α-HgI₂ by r2SCAN+rVV10 => shear modulus 5 GPa, Young's modulus (Y) 14 GPa; vs experiment: shear modulus 5.85 GPa (tetragonal, 293 K, Hill average from single-crystal constants, ultrasonic pulse)
Co4Ni4Cu (I4/mmm) by DFT-r2SCAN => shear modulus 84 GPa, Young's modulus (Y) 223 GPa
Li₂CuBN₂ (P4₂/mnm) by r2SCAN+rVV10 => shear modulus 64 GPa, Young's modulus (Y) 159 GPa
LaSiN₂H (Pca2₁) by DFT-PBEsol => shear modulus 79 GPa, Young's modulus (Y) 199 GPa
ScHf₃C₄ (Pm3̄m) by DFT-r2SCAN => shear modulus 161 GPa, Young's modulus (Y) 390 GPa
Y₃MgN (Pm3̄m) by DFT-r2SCAN => shear modulus 53 GPa, Young's modulus (Y) 129 GPa
Al₉O₃N₇ (R3m) by DFT-r2SCAN => shear modulus 124 GPa, Young's modulus (Y) 311 GPa
SbSe (P21/m) by r2SCAN+rVV10 => shear modulus 13 GPa, Young's modulus (Y) 33 GPa
Ca2Se7O16 (P1) by DFT-r2SCAN => shear modulus 12 GPa, Young's modulus (Y) 30 GPa
Cs₂TiMo₃O₁₂ (P1) by DFT-r2SCAN => shear modulus 5 GPa, Young's modulus (Y) 14 GPa
YW₂O₆ (Pmc2₁) by DFT-r2SCAN => shear modulus 75 GPa, Young's modulus (Y) 199 GPa
CsRbMgGeTe4 (C2) by r2SCAN+rVV10 => shear modulus 6.4 GPa, Young's modulus (Y) 16.6 GPa